crystal  symmetry  case  method  remark  result
an adlayer of SiH3 on Si-terminated TiSi(210) (axes b < c < a)  -  0.97 nm² cell  optB88-vdW//rev-vdW-DF2  not checked against measurements; at best metastable in rev-vdW-DF2  mean formation energy per adsorbate (7.2 per nm², against SiH4(g) and H2(g)) -0.52 eV
4H-carborundum  -  substitutional Mn impurity at the Si site, 4H polytype, charge +1, spin 1, on the hexagonal site of Si, about C3v symmetry, nucleus: C with 4 Si at 1.88 to 1.90 Å, 4.73 Å from the atom with the most spin, mean of 3 alike  PBEsol on HSE06 geometries  may be spin-contaminated  isotropic ¹³C hyperfine coupling a 0.52 MHz; axial ¹³C hyperfine coupling b (A∥ = a + 2b) -0.10 MHz; net spin on the atom (in its Voronoi cell) -0.003 electrons
non-crystalline Al2O3 with 7.2 surface OH groups per square nanometer  -  reaction [C2H5O]* + Mo(cht)(CO)3 → [C2H5O]Mo(cht)(CO)2* + CO (Mo(cht)(CO)3 = tricarbonyl(cycloheptatriene)molybdenum) at a full inhibitor layer of ethanol (bound by EtOH + OH* → C2H5O* + H2O; 5.4 per nm²), 1.11 nm² surface unit cell  ωB97M-V//r²SCAN+rVV10  not checked against measurements; one patch of a glass that a learned potential made; the separated products may be too high; the slab has a lower form  reaction energy (from the separated reactants to the separated products) 0.92 eV
additional C atom in a-Ta36Si14N50  -  in one cell, at the most stable site, with nearby atoms Si 1.78, Si 1.81, Ta 2.12, Ta 2.12 Å away, without zero-point energy  RPBE on rescaled r²SCAN geometries  not checked against measurements; a learned potential made the glass  solution energy at the most stable site (per atom, from diamond) 0.33 eV
the gas-phase dissociative ionization e⁻ + W(NtBu)2(NMe2) → W(NtBu)(NMe2) + NtBu⁺ (rearranged) + 2 e⁻  -  -  PBE0-D3(BJ)//ωB97X-D3(BJ)  not checked against measurements; a ground state's spin is unsure  thermochemical threshold energy at 0 K 11.58 eV
Co interstitial in a-Si3N4  -  +1 charge state, average over supercells  r²SCAN  a learned potential made the glass  Bader charge of Co (at the transition state of migration) 0.64 e; net spin moment (at the transition state of migration) 2 μB; distance from Co to its nearest atom (at the transition state of migration) 1.92 Å; strain energy of the glass (at the transition state of migration) 2.22 eV
Mo(110) with one threefold-site O atom per two top-layer Mo atoms (2×1 periodicity)  -  O atom (bonded to C, and to Mo of the surface) of intact adsorbed tricarbonyl(1,3-cyclohexadiene)ruthenium, 0.89 nm⁻² coverage  r²SCAN ΔSCF on r²SCAN+rVV10 geometries  its lab check passed, but had no case like this; at best metastable, as a reacted form is lower  core-level O 1s binding energy (from the Fermi level, calibrated to one measured line) 531.28 eV
defect complex of an oxygen vacancy and an added chlorine atom near the a-SiO2/a-InGaZnO4 heterointerface  -  distance from interface 1 into the amorphous InGaZnO4: 3.3 Å  HSE  one site in one model  net spin moment (charge state +1) 0.00 μB; length of the Cl atom's shortest bond, to Zn (charge state +1) 2.379 Å; intrinsic atomic orbital (IAO) charge of the Cl atom (charge state +1) -0.26 e
oxidative addition reaction Pt(CH2CHCH2)2 + Si2H6 → Pt(CH2CHCH2)2(SiH3)2 in the gas phase  -  -  ωB97X-D3(BJ)  -  activation entropy at 298 K and 1 bar (from separated reactants, singlet path) -172.2 J/(mol K); zero-point contribution to the activation enthalpy (from separated reactants, singlet path) 7.0 kJ/mol
amorphous InGaZnO4 (a-InGaZnO4)  -  O atom (neighbours Ga at 1.87 Å (which has 4 O), Zn at 1.89 Å (4 O), Zn at 1.96 Å (4 O); 2.54 Å from the defect) at an O vacancy (charge 0; the missing O was bonded to 1 In and 3 Zn; nearest metals In at 1.6 Å, Zn at 1.8 Å, Zn at 2.2 Å, Zn at 2.6 Å and In at 3.2 Å)  r²SCAN  not checked against measurements; a learned potential made the glass; with the core hole its sign may differ  initial-state O 1s binding-energy shift (relative to its element's mean in the defect-free film) -0.26 eV; initial-state O 1s binding-energy shift (relative to the same atom without the defect) 0.31 eV
isolated system of one neutral yttrium atom and one neutral technetium atom  -  lowest state found, E(AB) − E(A) − E(B)  scalar-relativistic ωB97M-V  not checked against measurements  interaction energy (0.3 Å apart) 10147.0 eV; interaction energy (0.35 Å apart) 6853.1 eV; interaction energy (0.4 Å apart) 4880.3 eV; interaction energy (0.45 Å apart) 3440.5 eV; interaction energy (0.5 Å apart) 2462.6 eV; interaction energy (0.6 Å apart) 1370.6 eV
isolated system of one neutral nitrogen atom and one neutral mercury atom  -  lowest electronic state found, classical scattering, repulsive part of the potential, vs. center-of-mass energy  scalar-relativistic CCSD(T)  not checked against measurements  momentum-transfer cross section (at 100 eV) 3.00 Å²; momentum-transfer cross section (at 300 eV) 1.80 Å²; momentum-transfer cross section (at 1000 eV) 0.927 Å²; momentum-transfer cross section (at 3000 eV) 0.440 Å²
Si-terminated PtSi(011) surface with one Si atom at 1.9 Å depth replaced by Ag  -  b < a < c setting  rev-vdW-DF2  this method missed its lab check on pure metals  substitution energy (Ag taken from solid Ag, Si returned to solid Si) 1.65 eV; segregation energy (from the like site 5.1 Å deep, negative if this site is favored) 0.46 eV
O-vacancy defect near the interface of an amorphous Al2O3 film on amorphous SiO2  -  1.7 Å from interface 1 in a-SiO2, coordinated by 2 Si  TASK  one site in one model; a metastable level in HSE06; the same calculation in HSE06 missed its lab check  transition level above valence band of amorphous Al2O3 (+1/0) 1.77 eV
hydroxylated monoclinic HfO2(001) surface with a bridging OH density of 7.6 nm⁻²  -  reaction O-H* + ZnEt2 → O-ZnEt* + C2H6 (first ligand exchange), surface cell area 1.06 nm²  HSE06-D3(BJ)//r²SCAN+rVV10  not checked against measurements  adsorption energy before reaction (negative if bound) -1.20 eV; reaction energy (from the separated reactants to the separated products) -2.12 eV; reaction energy (from the separated reactants to the adsorbed products, before desorption) -2.51 eV; desorption energy of the gaseous product 0.39 eV
Si(100)-(2×1), with one OH and one H on each dimer, and every OH on the same side of the row  -  etch step (*Si)2(*SiH)Si(OH) + HF(g) → (*Si)2(*SiH)SiF + H2O(g) (HF replacing OH), 1.18 nm² cell  RPBE//r²SCAN+rVV10  not checked against measurements  adsorption energy before reaction (negative if bound) -0.44 eV; reaction energy (from the separated reactants to the separated products) -0.39 eV; reaction energy (from the separated reactants to the adsorbed products, before desorption) -0.41 eV; desorption energy of the gaseous product 0.02 eV
amorphous indium gallium zinc oxide with an atomic ratio of In:Ga:Zn = 10:1:1  -  In atom (bonded to 6 O; 3.87 Å from the defect) at interstitial H (charge -1; as a hydroxyl; nearest metals Ga at 2.4 Å, In at 2.4 Å, Zn at 2.6 Å, In at 2.8 Å and In at 3.1 Å)  HSE06 on r²SCAN geometries  such values missed their lab check, which had only other elements; a learned potential made the glass; metals trap two of the electrons, and in HSE06 such forms are almost never as stable as charge +1; includes a lasting rearrangement of the glass  quadrupole coupling C_Q of ¹¹⁵In -166 MHz
amorphous indium gallium zinc oxide with an atomic ratio of In:Ga:Zn = 1:3:2  -  O atom (neighbours Ga at 1.89 Å (which has 3 O), Zn at 1.98 Å (4 O), Zn at 2.06 Å (5 O), Zn at 2.08 Å (5 O); 2.72 Å from the defect) at an O vacancy (charge 0; the missing O was bonded to 3 Ga; nearest metals Ga at 1.4 Å, Ga at 1.6 Å, Ga at 3.3 Å, Zn at 3.3 Å and Zn at 3.3 Å)  r²SCAN  not checked against measurements; a learned potential made the glass; with the core hole its sign may differ  initial-state O 1s binding-energy shift (relative to its element's mean in the defect-free film) -0.23 eV; initial-state O 1s binding-energy shift (relative to the same atom without the defect) 0.41 eV
defect complex of an oxygen vacancy and an added hydrogen atom near the a-HfO2/a-InGa3Zn2O8 heterointerface  -  distance from interface 1 into the amorphous HfO2: 0.2 Å  HISS  one site in one model; includes a wider rearrangement of the stack; a lower structure may be missing; the passivant doesn't stay bonded at the defect; its depth differs with its charge; not checked against measurements  passivation reaction energy (negative if exothermic) exchanging atoms with H2 molecules (Fermi level at mid-gap of amorphous InGa3Zn2O8) -2.30 eV
the reactant complex of the gas-phase abstraction Ni(tmeda)Cl2 + H → Ni(CH3N(CH2)CH2CH2N(CH3)CH3)Cl2 + H2  -  doublet; tmeda: tetramethylethylenediamine  PW6B95-D3(BJ)//ωB97X-D3(BJ)  not checked against measurements  enthalpy at 298 K relative to the separated reactants -103.5 kJ/mol
product complex of the gas-phase reaction MoCl5 + Si(OH)(NH2)3 → Mo(OSi(NH2)3)Cl4 + HCl  -  doublet; second reactant: a molecular model of a silanol on nitride; surface modeled: silicon nitride  PBE0-D3(BJ)//ωB97X-D3(BJ)  not checked against measurements  enthalpy at 298 K relative to the separated reactants -113.7 kJ/mol
F-terminated α-quartz SiO2(0001) (9.7 F/nm²)  -  etch step (*O)SiF3 + CF2(g) → SiF3-CF2-*O (CF2 inserting into the Si-O back bond; once the site has reacted with 1 HF), 1.44 nm² supercell  RPBE//r²SCAN+rVV10  r2SCAN+rVV10 missed its lab check on barriers  activation barrier (from the adsorbed state) 1.54 eV; transition-state energy (relative to the separated reactants) 1.63 eV; reverse barrier 1.58 eV; overall barrier (largest rise from any state to a later one) 1.63 eV
gas-phase dissociative ionization e⁻ + CuCp → Cu + Cp⁺ + 2 e⁻  -  -  ωB97M-V//ωB97X-D3(BJ)  not checked against measurements  thermochemical threshold energy at 0 K 10.70 eV
aluminium (Al)  Fm-3m  substitutional Mg impurity  PBEsol + defect scattering theory  -  residual resistivity in the dilute limit 0.457 μΩ cm per at.%
amorphous ternary oxide containing indium and gallium in a mole ratio of 2 to 1  -  In atom (neighbours O at 2.08, 2.12, 2.13, 2.27, 2.34 and 2.38 Å; H at 2.12 Å; nearest metal Ga at 3.07 Å; 2.12 Å from the defect) at interstitial H (charge 0; as H on metal; nearest metals In at 2.1 Å, Ga at 2.7 Å, In at 2.8 Å, In at 3.2 Å and Ga at 3.2 Å)  HSE06 on r²SCAN geometries  a learned potential made the glass; the structure isn't a minimum in HSE06; this form is never the stable one in HSE06  net s spin on the atom (in its PAW sphere) -0.006 electrons; net p spin on the atom (in its PAW sphere) 0.002 electrons; net d spin on the atom (in its PAW sphere) 0.010 electrons
a free-standing (001) film of 12 cation layers cut from monoclinic (P21/c) Hf0.5Zr0.5O2  -  Hf and Zr in alternate planes, bare  r²SCAN+rVV10  not checked against measurements  mean bond length in cation layer 1 (counted from the face with the higher vacuum level) 2.062 Å; mean bond length in cation layer 2 (counted from the face with the higher vacuum level) 2.125 Å; mean bond length in cation layer 3 (counted from the face with the higher vacuum level) 2.131 Å; mean bond length in cation layer 4 (counted from the face with the higher vacuum level) 2.133 Å; mean bond length in cation layer 5 (counted from the face with the higher vacuum level) 2.134 Å; mean bond length in cation layer 6 (counted from the face with the higher vacuum level) 2.134 Å
gas-phase reaction PMe2Ph → PMe2 + Ph  -  -  a collision-limit estimate on ωB97M-V//PBE0-D3(BJ)  not checked against measurements  log10 of an upper bound on the high-pressure rate constant in s⁻¹ (200 °C) -20.0; log10 of an upper bound on the high-pressure rate constant in s⁻¹ (300 °C) -13.1; log10 of an upper bound on the high-pressure rate constant in s⁻¹ (400 °C) -8.3
MoP  P-6m2  free-standing 0.48 nm diameter [2-1-10] nanowire, 4 atoms per repeat, as Mo2P2  r²SCAN  -  mean change in bond length on relaxing from the ideal cut 0.1 %; largest distance between nuclei across the wire 3.7 Å
gallium and niobium co-doped ZrO2, monoclinic P21/c polymorph, 12.5% and 12.5% of cation sites respectively  -  cell and ions relaxed to zero stress, single Zr24Ga4Nb4O64 SQS cell  HSE06 on r²SCAN+rVV10 geometries  not checked against measurements  calculated band gap (counting any defect levels) 4.46 eV
2H-MoSe2  P63/mmc  S on Se's site, with the pure elements as reservoirs  rev-vdW-DF2 with HSE06 band edges  not checked against measurements  formation energy with Fermi level in mid gap -0.37 eV; most stable charge with Fermi level in mid gap 0.00 e
ethylenediamine-assisted reaction Si(OSiH3)F2-OSiH3 + H2O (aq, Si-O cleavage, SiO2 cluster model)  -  associative pathway, 3 additional explicit waters, etchant concentration 1 mol/L  ωB97M-V/SMD//B3LYP-D4  this method missed its lab check  Gibbs energy of the reactant complex relative to the separated reactants (25 °C) 26.8 kJ/mol; Gibbs energy of the first transition state relative to the separated reactants (Si-O forms, 25 °C) 34.8 kJ/mol; Gibbs energy of the first intermediate relative to the separated reactants (adduct, 25 °C) 22.0 kJ/mol; Gibbs energy of the second transition state relative to the separated reactants (2 H transfers, 25 °C) 22.5 kJ/mol; Gibbs energy of the second intermediate relative to the separated reactants (adduct, 25 °C) -31.5 kJ/mol; Gibbs energy of the third intermediate relative to the separated reactants (adduct, 25 °C) -11.7 kJ/mol
wurtzite AlN co-doped with Zn (4.17% of cation sites) and Zr (4.17% of cation sites)  -  no applied stress, one SQS realization with cell contents Al44Zn2Zr2N48, uniformly poled (one domain)  HSE  not checked against measurements  elastic constant C11 381 GPa; elastic constant C12 142 GPa; elastic constant C13 115 GPa; elastic constant C33 347 GPa; elastic constant C44 114 GPa